La<sub>2</sub>Pt<sub>3</sub>Al<sub>4</sub>Ge (P-4m2)
functional: r2SCAN meta-GGA
electrons per atom (filled shells, La 5d): 2.1
band centre from the Fermi level (filled shells, La 5d): -2.51 eV
electrons per atom (filled shells, La 4f): 0.2
band centre from the Fermi level (filled shells, La 4f): -2.00 eV
electrons per atom (filled shells, Pt 5d): 9.0
band centre from the Fermi level (filled shells, Pt 5d): -3.69 eV

Ta<sub>2</sub>Ni<sub>9</sub>Cu (P4/mmm)
functional: r2SCAN meta-GGA
electrons per atom (filled shells, Ta 5d): 4.1
band centre from the Fermi level (filled shells, Ta 5d): -3.69 eV
electrons per atom (filled shells, Ni 3d): 8.8
band centre from the Fermi level (filled shells, Ni 3d): -2.17 eV
electrons per atom (filled shells, Cu 3d): 9.8
band centre from the Fermi level (filled shells, Cu 3d): -2.60 eV

LaInGe (Cmcm)
functional: r2SCAN meta-GGA
electrons per atom (filled shells, La 5d): 2.1
band centre from the Fermi level (filled shells, La 5d): -2.17 eV
electrons per atom (filled shells, La 4f): 0.2
band centre from the Fermi level (filled shells, La 4f): -1.36 eV
electrons per atom (filled shells, In 5s): 1.1
band centre from the Fermi level (filled shells, In 5s): -5.52 eV

NbCoNi<sub>4</sub> (F-43m)
functional: r2SCAN meta-GGA
electrons per atom (filled shells, Nb 4d): 4.4
band centre from the Fermi level (filled shells, Nb 4d): -3.05 eV
electrons per atom (filled shells, Co 3d): 7.7
band centre from the Fermi level (filled shells, Co 3d): -2.38 eV
electrons per atom (filled shells, Ni 3d): 8.8
band centre from the Fermi level (filled shells, Ni 3d): -2.35 eV